Calculated properties

| compound | system | method | result |
|---|---|---|---|
| gaseous CFClBrI | name: bromochlorofluoroiodomethane | ωB97X-D3(BJ) | Hirshfeld charge on C 0.04 e; Hirshfeld charge on F -0.07 e; Hirshfeld charge on Cl -0.01 e; Hirshfeld charge on Br 0.00 e; Hirshfeld charge on I 0.04 e |
| gaseous CHCl2I⁺ | doublet, cation of: dichloroiodomethane | ωB97X-D3(BJ) | Hirshfeld charge on C 0.01 e; Hirshfeld charge on H 0.10 e; minimum Hirshfeld atomic charge q(Cl) 0.12 e; most positive Hirshfeld charge on a single Cl atom 0.18 e; Hirshfeld charge on I 0.58 e; Hirshfeld spin population on the C atom 0.01 |